DFT results

Ca1 S3 Sr1 Zn1 [Cmcm] by GGA-PBEsol → median photon energy of the optical transitions 5.867 eV
Fe2 Ni3 Pt4 [Fmm2] by PET-OMat-S (machine-learned potential) → arithmetic mean of the Voigt and Reuss shear moduli 82.16 GPa, Young's modulus E in the Hill approximation 210.0 GPa, max. Γ phonon freq. (computed cell) 256.6 cm⁻¹, excess enthalpy over a mechanical mixture of I4/mmm Fe₅Pt₄ and I4/mmm Ni₅Pt₄ -61.88 meV per atom, Poisson's ratio (Voigt–Reuss–Hill average) 0.278, longitudinal wave velocity of the polycrystalline aggregate 4.254 km s⁻¹
IrAl5 [I4/mcm], neutral H interstitial, 24-atom cell, Ir-rich by PET-MAD-S 1.6 (machine-learned potential) → defect formation energy 0.3 eV
InBiTe2 [R3m], Tl substituting for In, 1 in 7 by r²SCAN → lattice constant a 4.464 Å, mean dopant–neighbour distance over the 6 closest atoms 3.478 Å, lattice volume change on a per-atom basis 0.367 %
tungsten digermanide [Pnma], (100) slab, 12.7 Å thick film by GGA-PBEsol → specific surface energy 2.0 J m⁻²
ordered Nb₂W₀.₅Mo₂.₅ [P4/mmm], Nb(W)× defect, 40 atoms per supercell, pure elements as reference by BEEF-vdW (remark: doubtful: it includes the strain energy of another functional's geometry) → defect formation energy -0.2 eV
L12 VCo₃, Ge(V) defect, 1 out of 8 by GGA-PBEsol → electronic density of states near the Fermi level (within about 0.4 eV) 1.079 states/eV per atom
NbWTe4 [P-3m1], neutral W vacancy, 48-atom cell, from the pure elements by rVV10 → defect formation energy 1.9 eV
Ta3WSTe7 [Cm] by r2SCAN+rVV10 (remark: doubtful: the cell's symmetry or starting geometry may have kept it from a lower structure) → electronic density of states near the Fermi level (within about 0.4 eV) 0.559 states/eV per atom
Li1 Na1 Ra1 Se4 Sn1 [I4̄] by GGA-PBEsol → hole conductivity effective mass (directional harmonic mean) 1.176 m_0, arithmetic mean of the Voigt and Reuss shear moduli 14.83 GPa, Young's modulus E in the Hill approximation 38.42 GPa, max. Γ phonon freq. (computed cell) 341.3 cm⁻¹, excess enthalpy over a mechanical mixture of I4̄2m Li₂RaSnSe₄ and I4̄2m Na₂RaSnSe₄ -10.19 meV per atom, Poisson's ratio (Voigt–Reuss–Hill average) 0.295
Cd4HgS4Se [Cm] by Stillinger-Weber (force field) → B_0 60 GPa
Fe1 Ge1 Ru1 Ti1 [F4̄3m], (110) slab, 8.3 Å thick film by GGA-PBEsol → electron work function 4.4 eV
Cs3H2F [I4/mmm], (100) surface, 10.8 Å film by HSEsol → VBM depth below vacuum 3.4 eV
Al1 Ru4 Ta2 Ti1 [R3̄m], (112̄0) slab, 10.9 Å thick film by HSE (remark: doubtful: it includes the strain energy of another functional's geometry) → specific surface energy 2.7 J m⁻²
Hf1 In1 Pt1 Rh1, (100) slab, t ≈ 8 Å, outermost In atoms replaced with Pb by r²SCAN → electron work function 4.3 eV
Hf2NbTe6 [C2/m] by DFT-LDA (remark: doubtful: it includes the strain energy of another functional's geometry) → E_f -0.6 eV/atom